Simulation summary

According to r²SCAN+rVV10, a C atom (bonded to 3 H and N; C-N 1.45 Å; one of 4 alike) of intact adsorbed Sn(NMe2)4 on clean Ru(0001) (coverage 0.99 × 10¹⁴ cm⁻²) (remark: partly dissociated, with a bond stretched by over 18%; at best metastable, as a reacted form is lower) has a minimum C–H bond length of 1.10 Å, a largest bonded C–H distance of 1.12 Å and a z coordinate relative to the highest non-hydrogen atom of the slab without adsorbate of 2.7 Å. According to r²SCAN+rVV10, a C atom (bonded to 3 H and N; one of 6 alike) of gaseous tris(dimethylamino)phosphine (P(NMe2)3) (molecule in isolation) has a minimum C–H bond length of 1.09 Å, a largest bonded C–H distance of 1.10 Å and a d(C–N) of 1.45 Å. At the r²SCAN+rVV10 level, a C atom (bonded to 3 H and Si; one of 3 alike) of intact adsorbed SiMe3Cl on bare W(110) (coverage 0.88 per nm²) (remark: at best metastable, as a reacted form is lower) shows a minimum C–H bond length of 1.09 Å, a largest bonded C–H distance of 1.10 Å, a d(C–Si) of 1.85 Å and a z coordinate relative to the highest non-hydrogen atom of the slab without adsorbate of 3.6 Å. At the r²SCAN+rVV10 level, a C atom (bonded to 3 H and C; one of 2 alike) of intact adsorbed acetone on clean Ir(111) (coverage 0.98 × 10¹⁴ cm⁻²) shows a minimum C–H bond length of 1.09 Å, a largest bonded C–H distance of 1.10 Å, a C–C bond length of 1.48 Å and a z coordinate relative to the highest non-hydrogen atom of the slab without adsorbate of 3.2 Å. According to r²SCAN+rVV10, a C atom (bonded to 3 H and N; one of 10 alike) of intact adsorbed Ta(NMe2)5 on silicon (100) surface (2×1) whose dimers each carry one hydrogen atom and one OH group, with all the groups on the same side of the row (coverage 0.85 × 10¹⁴ cm⁻²) has a minimum C–H bond length of 1.09 Å, a largest bonded C–H distance of 1.10 Å, a d(C–N) of 1.45 Å and a z coordinate relative to the highest non-hydrogen atom of the slab without adsorbate of 3.3 Å. At the r²SCAN+rVV10 level, a C atom (bonded to 3 H and C; one of 2 alike) of intact adsorbed acetone on NiSi(010) (clean surface, Pnma indexing, b = shortest axis) (coverage 0.89 × 10¹⁴ cm⁻²) (remark: the thin slab distorts; the surface is metastable, as it has a lower form) shows a minimum C–H bond length of 1.09 Å, a largest bonded C–H distance of 1.10 Å, a C–C bond length of 1.52 Å and a z coordinate relative to the highest non-hydrogen atom of the slab without adsorbate of 2.7 Å. According to r²SCAN+rVV10, a C atom (bonded to 3 H and C, and to Al of the surface) of intact adsorbed GaEt3 on bare α-Al2O3(0001) (coverage 0.73 per nm²) (remark: at best metastable, as a reacted form is lower) has a minimum C–H bond length of 1.09 Å, a largest bonded C–H distance of 1.11 Å, a C–C bond length of 1.54 Å, an adsorbate–surface C–Al bond length of 2.35 Å and a z coordinate relative to the highest non-hydrogen atom of the slab without adsorbate of 2.5 Å. According to r²SCAN+rVV10, a C atom (bonded to 3 H and Al; one of 2 alike) of intact adsorbed AlMe2Cl on amorphous SiO$_{2}$ with a surface Si-CH$_{3}$ density of 4.1 nm⁻² (coverage 0.69 × 10¹⁴ cm⁻²) (remark: one small patch, and a learned potential made the glass) has a minimum C–H bond length of 1.09 Å, a largest bonded C–H distance of 1.10 Å, a d(C–Al) of 1.95 Å and a z coordinate relative to the highest non-hydrogen atom of the slab without adsorbate of 0.7 Å.